First-principles data

Q: What does r2SCAN+rVV10 give for a two-dimensional structure of ScTeI?
A: The electron affinity χ is 4.37 eV.

Task: estimate the HSE06+D3 result for a two-dimensional structure of InGeTe₃ in R3̄ (1 layer).
Answer: electron affinity χ 4.08 eV

Q: What does r2SCAN+D3(BJ) give for a two-dimensional structure of Y₂O₂BrI in P4mm (2 layers)?
A: The electron affinity χ is 2.57 eV.

Task: estimate the r2SCAN+rVV10 result for the (100) surface of Rb2PdSSe in Imm2 (7.4 Å film).
Answer: electron affinity χ 2.22 eV

Q: What does r2SCAN+SOC give for a Br_I center (2-fold site) in a sheet of scandium oxyiodide (12.5% Br) (remark: doubtful)?
A: The electron affinity χ is 3.76 eV.

Task: estimate the DFT (LDA) result for the Ba₂Ta₂O₇ (110) surface in C2/m (18.6 Å film).
Answer: electron affinity χ 2.58 eV

Q: What does HSEsol give for the (010) surface of La4AuBr5 in C2/m (4.1 Å film)?
A: The electron affinity χ is 2.71 eV.

Task: estimate the r2SCAN-L result for the Na₂PdH₆ (111) surface in Fm3̄m (8.3 Å film).
Answer: electron affinity χ 2.39 eV

Task: estimate the r2SCAN+rVV10 result for the manganous carbonate (001) surface in P2/c (11.6 Å film) (remark: not the ground state).
Answer: electron affinity χ 2.57 eV

Task: estimate the DFT-PBEsol result for a two-dimensional structure of CoC₄N₂H₄Cl₂ (remark: doubtful).
Answer: electron affinity χ 4.05 eV

Task: estimate the HSE06+D3 result for a sheet of NbTeSeI2 in C2/m (2 layers).
Answer: electron affinity χ 3.68 eV

Q: What does WC give for the BaTlSb (101̄0) surface in P6₃mc (4.2 Å film)?
A: The electron affinity χ is 2.74 eV.

Q: What does HSE06+D3 give for a two-dimensional structure of ScSbSeTe₂ in C2/m (1 layer)?
A: The electron affinity χ is 4.00 eV.

Q: What does TASK give for a sheet of H2P2ZrO6 in P-3 (2 layers)?
A: The electron affinity χ is 1.18 eV.

Task: estimate the DFT-HSE06 result for the chalcopyrite cadmium silicon diphosphide (110) surface (18.0 Å film).
Answer: electron affinity χ 4.13 eV

Q: What does DFT-r2SCAN give for the Ag₂TeS₂Se (010) surface in Cmc2₁ (4.2 Å film)?
A: The electron affinity χ is 4.03 eV.

Task: estimate the DFT-r2SCAN result for the (010) surface of Mg2Cd2STe3 in Cm (8.9 Å film).
Answer: electron affinity χ 3.49 eV

Q: What does DFT-HSE06 give for the Zr₂TiO₆ (001) surface in P4₂/mnm (14.1 Å film)?
A: The electron affinity χ is 1.47 eV.

Q: What does DFT-HSE06 give for the RbC (010) surface in Pnma (4.7 Å film)?
A: The electron affinity χ is 0.52 eV.

Q: What does HISS give for a two-dimensional structure of La₂GeI₂ in P3̄m1 (3 layers)?
A: The electron affinity χ is 4.53 eV.

Q: What does r2SCAN+D4 give for the MgZn₂F₆ (101̄0) surface in P3̄1m (8.8 Å film)?
A: The electron affinity χ is 2.97 eV.

Q: What does DFT-HSE06 give for the AlSiP₃ (001) surface in Pnma (6.1 Å film)?
A: The electron affinity χ is 3.74 eV.

Q: What does MS0 give for a two-dimensional structure of ThNAt in P4/nmm (3 layers)?
A: The electron affinity χ is 2.85 eV.

Task: estimate the DFT-PBEsol result for the SrYCuS₃ (010) surface in P2₁/m (3.9 Å film).
Answer: electron affinity χ 2.88 eV

Q: What does r2SCAN+SOC give for the CsZnAs (112̄0) surface in P6̄m2 (8.4 Å film)?
A: The electron affinity χ is 1.83 eV.

Task: estimate the DFT (LDA) result for a two-dimensional structure of Ca₂MnI₆.
Answer: electron affinity χ 4.24 eV

Q: What does DFT-r2SCAN give for the digallium pentatelluride (101) surface in I4/m (5.1 Å film)?
A: The electron affinity χ is 4.40 eV.

Q: What does BLYP give for Br substituting for I (site 2 of 2) in a sheet of Bi2SSeI2 (1 in 12) (remark: doubtful)?
A: The electron affinity χ is 4.15 eV.

Task: estimate the DFT-HSE06 result for the Pb₄SnSe₅ (100) surface in Immm (4.3 Å film).
Answer: electron affinity χ 3.06 eV

Task: estimate the rVV10 result for a two-dimensional structure of 4H-cadmium dibromide (1 layer).
Answer: electron affinity χ 4.31 eV

Q: What does DFT-r2SCAN give for the Al₃AsSb₂ (100) surface in I4̄m2 (6.4 Å film)?
A: The electron affinity χ is 4.91 eV.

Q: What does DFT-HSE06 give for a two-dimensional structure of h-boron nitride in P6₃/mmc (5 layers)?
A: The electron affinity χ is 1.00 eV.
When BN (cubic, F-43m) is measured, the electron affinity is -0.3 eV.